Simulation summary

MFM capacitor at V = 0 (film: Pca21 Hf₀.₅Zr₀.₅O₂ (001), both electrodes: W (110)), 8 cation planes thick, ordered alloy, bcc W strained to fit the film, abrupt single-domain model, polarization counted from cubic fluorite, with 1/2 O added and 1/2 H added for each outermost cation at its top interface by PBEsol on r2SCAN+rVV10 geometries (remark: not checked against measurements) -> interface-averaged electron Schottky barrier in the up-polarized state minus that in the down-polarized state -0.15 eV, energy of the up-polarized state relative to the down-polarized state 0.03 J/m^2
SrRuO₃/t-BaTiO₃ (P4mm)/SrRuO₃ (001) junction with SrO-terminated electrodes at zero bias (short circuit), 17 cation planes thick, ending in TiO2, cubic perovskite SrRuO3 strained to fit the film, abrupt single-domain model, with Zr in place of all the outermost cations at its top interface by TASK on r2SCAN+rVV10 geometries (remark: not checked against measurements; a band edge is near the Fermi level in r2SCAN+rVV10, so carriers may spill into the film) -> interface-averaged electron Schottky barrier in the up-polarized state minus that in the down-polarized state 0.39 eV
MFM capacitor at V = 0 (film: Pca21 Hf₀.₅Zr₀.₅O₂ (001), both electrodes: Mo (110)), 8 cation planes thick, ordered alloy, bcc Mo strained to fit the film, abrupt single-domain model, polarization counted from cubic fluorite, with 1/6 O removed for each outermost cation at its top interface by RPBE on r2SCAN+rVV10 geometries (remark: not checked against measurements) -> interface-averaged electron Schottky barrier in the up-polarized state minus that in the down-polarized state 0.02 eV, energy of the up-polarized state relative to the down-polarized state -0.01 J/m^2
a shorted capacitor of polar (Pca21) Hf0.5Zr0.5O2 (111) between Ru(0001) electrodes, 6 cation planes thick, ordered alloy, hcp Ru strained to fit the film, abrupt single-domain model, polarization counted from cubic fluorite, with W in place of all the outermost cations and 1 O added for each outermost cation at its top interface by LDA on r2SCAN+rVV10 geometries (remark: not checked against measurements) -> interface-averaged electron Schottky barrier in the up-polarized state minus that in the down-polarized state -0.25 eV, energy of the up-polarized state relative to the down-polarized state -0.33 J/m^2
a shorted capacitor of wurtzite Al0.67Sc0.33N (0001) between Al(111) electrodes, 8 cation planes thick, ordered alloy with zigzag chains of the rarer cation, fcc Al strained to fit the film, abrupt single-domain model, with 1/3 N added for each outermost cation at its top interface by TASK on r2SCAN+rVV10 geometries (remark: not checked against measurements; an electrode reconstructed) -> interface-averaged electron Schottky barrier in the up-polarized state minus that in the down-polarized state -0.21 eV
(001)-oriented polar orthorhombic Hf₀.₅Zr₀.₅O₂ (space group Pca2_1) between short-circuited titanium-terminated TiN(111) electrodes, 8 cation planes thick, ordered alloy, rock-salt TiN strained to fit the film, abrupt single-domain model, polarization counted from cubic fluorite, with 1 O added for each outermost cation at its top interface by RPBE on r2SCAN+rVV10 geometries (remark: not checked against measurements; a band edge is near the Fermi level in r2SCAN+rVV10, so carriers may spill into the film) -> interface-averaged electron Schottky barrier in the up-polarized state minus that in the down-polarized state -0.35 eV
short-circuited TiN(111)/Al₀.₆₇Sc₀.₃₃N(0001)/TiN(111) capacitor with a wurtzite film and Ti-terminated electrodes, 8 cation planes thick, ordered alloy with zigzag chains of the rarer cation, rock-salt TiN strained to fit the film, abrupt single-domain model, with 1/3 N removed for each outermost cation at its top interface by RPBE on r2SCAN+rVV10 geometries (remark: not checked against measurements; the electrode is strained by up to 5.6%) -> interface-averaged electron Schottky barrier in the up-polarized state minus that in the down-polarized state -0.48 eV, energy of the up-polarized state relative to the down-polarized state 0.06 J/m^2
a shorted capacitor of tetragonal (P4mm) PbTiO3 (001) between Pt(001) electrodes, 17 cation planes thick, ending in PbO, fcc Pt strained to fit the film, single domain, with Ba in place of all the outermost cations at its top interface by RPBE on r2SCAN+rVV10 geometries (remark: not checked against measurements; carriers spilled into the film in r2SCAN+rVV10, so barriers and fields reflect a pinned band edge, not the interface; an interface reacted) -> interface-averaged electron Schottky barrier in the up-polarized state minus that in the down-polarized state -0.61 eV
SrRuO₃/t-PbTiO₃ (P4mm)/SrRuO₃ (001) junction with RuO₂-terminated electrodes at zero bias (short circuit), 17 cation planes thick, ending in PbO, cubic perovskite SrRuO3 strained to fit the film, abrupt single-domain model, with Sr in place of all the outermost cations at its top interface by TASK on r2SCAN+rVV10 geometries (remark: not checked against measurements; carriers spilled into the film in r2SCAN+rVV10, so barriers and fields reflect a pinned band edge, not the interface; sensitive to spin; a band edge is near the Fermi level in r2SCAN+rVV10, so carriers may spill into the film) -> interface-averaged electron Schottky barrier in the up-polarized state minus that in the down-polarized state -0.54 eV